Calculated properties

Zn2Mg3O5 in Immm, no. 71
functional: PBE
calculated band-gap energy: 2.7 eV

(001) TaSi2 surface in I4/mmm, no. 139, 12.2 Å slab
functional: revPBE
WF: 4.2 eV
measured: TaSi2 (P6222): work function 4.71 eV (298 K)

AlGa4In3Se8 in P3m1, no. 156
functional: PBE+D3(BJ)
a: 3.858 Å
unit cell dimension c: 32.51 Å

MoCaBa2O6 in I4/m, no. 87, neutral Ba-site vacancy (VBa), 30-site supercell
functional: HSE06
calculated largest spacing between adjacent energy levels near the Fermi level: 1.714 eV
calculated energy separation between the highest filled and lowest empty states: 1.472 eV
net spin magnetization integrated over the cell: 2 Bohr magnetons
largest single-site spin moment (m_max): 0.706 Bohr magnetons

In2Sc6CN in Fm-3m, no. 225
functional: r2SCAN
E_f: -1.1 eV/atom

AlIn4PAs4 in R3m, no. 160
functional: PBE
volume per atom: 28 A^3/atom

LiFe6Ge4 in R-3m
functional: r²SCAN+rVV10
total magnetic moment per atom: 1.2 μ_B/atom

1T-TiSe2, two-dimensional crystal, 1-layer slab
functional: LDA
remark: doubtful: it includes the strain energy of another functional's geometry
E_f: -1.1 eV/atom

Al3Ni2Co in P-3m1, no. 164, neutral Ni-site vacancy (VNi), 36-site supercell
functional: PBEsol
avg. 1NN radial relaxation around the defect (+ outward, − inward): -0.073 Å
maximum displacement of a host atom from its unrelaxed position: 0.104 Å

C49 HfSi2 in Cmcm
functional: PBE
remark: doubtful: it includes the strain energy of another functional's geometry
E_f: -0.6 eV/atom

BaPdF4 in I4/mcm, neutral H interstitial, 24-atom cell
functional: HSE06@PBE
calculated energy separation between the highest filled and lowest empty states: 2.507 eV
net spin magnetization integrated over the cell: 1 Bohr magnetons
largest single-site spin moment (m_max): 0.823 Bohr magnetons

SbPO4 in P21/m, no. 11, two-dimensional crystal, 1-layer slab
functional: r²SCAN+D3(BJ)
electron affinity (EA): 2.0 eV